First-principles data

ωB97X-D3(BJ) gives the post-reaction complex of the silylation MoI4 + Si2H6 → Mo(SiH3)I3 + SiH3I in the gas phase (in the S = 1 spin state) an entropy at 298 K and 1 bar relative to the separated reactants of -135.6 J/(mol K), a total Hirshfeld charge on the first reactant's atoms of 0.08 e and a net spin population on the first reactant's atoms of 1.95.

ωB97X-D3(BJ) gives the product complex of the gas-phase protolysis Pt(MeCp)(CH3)3 + HBr → Pt(CH3)3Br + MeCpH (singlet; MeCpH: 1-methylcyclopentadiene) an entropy at 298 K and 1 bar relative to the separated reactants of -146.5 J/(mol K) and a total Hirshfeld charge on the first reactant's atoms of 0.33 e.

ωB97X-D3(BJ) predicts that the pre-reaction complex of the gas-phase protolysis WCl2F3 + HF → WClF4 + HCl (multiplicity: doublet) has an entropy at 298 K and 1 bar relative to the separated reactants of -135.0 J/(mol K), a total Hirshfeld charge on the first reactant's atoms of -0.16 e and a net spin population on the first reactant's atoms of 0.99.

ωB97X-D3(BJ) gives the reactant complex of the gas-phase reaction Mo(MeCp)(CO)(NO) + SiH3NHSiH3 → MoH(N(SiH3)2)(MeCp)(CO)(NO) (singlet; second reactant: a molecular model of an imide bridge; surface modeled: silicon nitride) an entropy at 298 K and 1 bar relative to the separated reactants of -198.9 J/(mol K), a Mo-Si distance (additional bond between the two reactants) of 2.48 Å, a Mo-Si Mayer bond order (additional bond between the two reactants) of 0.76, a Mo-H distance (additional bond between the two reactants) of 1.73 Å, a Mo-H Mayer bond order (additional bond between the two reactants) of 0.60 and a total Hirshfeld charge on the first reactant's atoms of 0.20 e.

ωB97X-D3(BJ) predicts that the product complex of the gas-phase abstraction Rh(MeCp)(chd) + F → Rh(cyclo[CH2CHCHCHCHCH])(MeCp) + HF (doublet; chd: 1,3-cyclohexadiene) has an entropy at 298 K and 1 bar relative to the separated reactants of -103.8 J/(mol K), a total Hirshfeld charge on the first reactant's atoms of 0.23 e and a net spin population on the first reactant's atoms of 1.00.

ωB97X-D3(BJ) predicts that an intermediate of the gas-phase ligand exchange NiCp(NO) + AlH3 → NiH(NO) + AlH2Cp (on the singlet surface, new bonds made with the old ones still present) (remark: spin-contaminated) has an entropy at 298 K and 1 bar relative to the separated reactants of -121.8 J/(mol K), a Ni-Al distance (additional bond between the two reactants) of 2.72 Å, a Ni-Al Mayer bond order (additional bond between the two reactants) of 0.25, a total Hirshfeld charge on the first reactant's atoms of 0.14 e and a magnitude of the net spin population on the first reactant's atoms of 0.04.

ωB97X-D3(BJ) predicts that the product complex of the gas-phase ligand exchange Rh(hfac)(CO)2 + SiH2I2 → RhI(CO)2 + SiH2IOC(CF3)(CHC(CF3)(O)) (singlet; hfac: hexafluoroacetylacetonate) has an entropy at 298 K and 1 bar relative to the separated reactants of -182.8 J/(mol K), a Rh-I distance (additional bond between the two reactants) of 2.64 Å, a Rh-I Mayer bond order (additional bond between the two reactants) of 0.58 and a total Hirshfeld charge on the first reactant's atoms of 0.11 e.

ωB97X-D3(BJ) gives the reactant complex of the gas-phase protolysis ScCp3 + N2H4 → Sc(NH2NH)Cp2 + CpH (in the singlet electronic state) an entropy at 298 K and 1 bar relative to the separated reactants of -156.3 J/(mol K) and a total Hirshfeld charge on the first reactant's atoms of -0.16 e.

ωB97X-D3(BJ) predicts that the reactant complex of the gas-phase abstraction W(CH3)6 + O → W(CH2)(CH3)5 + OH (triplet) has an entropy at 298 K and 1 bar relative to the separated reactants of -95.1 J/(mol K), a total Hirshfeld charge on the first reactant's atoms of -0.01 e and a net spin population on the first reactant's atoms of 0.04.

ωB97X-D3(BJ) predicts that the pre-reaction complex for the gas-phase abstraction reaction Al(C2H5)3 + Br → Al(C2H4)(C2H5)2 + HBr (multiplicity: doublet) has an entropy at 298 K and 1 bar relative to the separated reactants of -107.4 J/(mol K), a Al-Br distance (additional bond between the two reactants) of 2.30 Å, a Al-Br Mayer bond order (additional bond between the two reactants) of 1.05, a total Hirshfeld charge on the first reactant's atoms of 0.25 e and a net spin population on the first reactant's atoms of 0.97.

ωB97X-D3(BJ) predicts that the reactant complex of the gas-phase abstraction Ta(N(CH3)2)5 + H → Ta(CH3NCH2)(N(CH3)2)4 + H2 (doublet) has an entropy at 298 K and 1 bar relative to the separated reactants of -89.4 J/(mol K), a Ta-H distance (additional bond between the two reactants) of 1.82 Å, a Ta-H Mayer bond order (additional bond between the two reactants) of 0.90, a total Hirshfeld charge on the first reactant's atoms of 0.12 e and a net spin population on the first reactant's atoms of 0.92.

ωB97X-D3(BJ) predicts that the product complex of the gas-phase ligand exchange MoH2(EtCp)2 + SiH2Cl2 → MoH(EtCp)2Cl + SiH3Cl (in the singlet electronic state) has an entropy at 298 K and 1 bar relative to the separated reactants of -160.9 J/(mol K) and a total Hirshfeld charge on the first reactant's atoms of 0.35 e.